crystal; case; method; remark; segregation energy from the same sort of site in bulk CoSi2 (negative if bound) (most stable site) [eV]
Cl substituting for Co at the Σ11 (113)[1-10] symmetric tilt grain boundary in fluorite CoSi2; 1.07 solute atoms per nm²; RPBE; not checked against measurements; -0.79